Calculated properties

With r2SCAN+rVV10, we obtain for P42/nmc HfO2(100), distorted by relaxation, on Fm-3m TiN(100) (remark: an idealized interface; this method failed its lab check) a clamped-ion interfacial 1/C of 1.5 m²/F and an excess equivalent oxide thickness Δteq at fixed ionic positions of 0.5 Å.